Calculated properties

* Si, pair made of a C interstitial and an O interstitial, charge +1, Cs symmetry, local vibrational mode: the 4th highest of 4: r2SCAN ω_harm 566 1/cm, harmonic vibrational frequency with ¹⁸O substituted for ¹⁶O at the defect O atom 561 1/cm, wavenumber ν̃ in the harmonic approximation (Si-30 replacing one Si-28 atom 1.77 Å away from the defect's O) 558 1/cm